DFT results

Calculations on the reaction MoCl5 → MoCl4* + Cl* at a full inhibitor layer of 1-hexyne (bound by BuCCH → C6H9* + ½ H2; 5.9 per nm²) on clean Mo(110) (supercell area 1.54 nm², p_gas = 10 Pa) with transition-state theory on r2SCAN+rVV10 (remark: not checked against measurements; a structure isn't fully relaxed; from a constrained structure, not a true saddle; the top may be a constrained point on the way into the layer; with estimated vibrations) yield a log10 of the reaction probability per collision (400 °C) of -21.2.